Simulation summary

Task: estimate the vdW-DF-cx result for Mg3Te2Se [Immm] (remark: doubtful: it includes the strain energy of another functional's geometry).
Answer: energy of mixing from MgSe and MgTe in the Fm-3m structure 21.97 meV/atom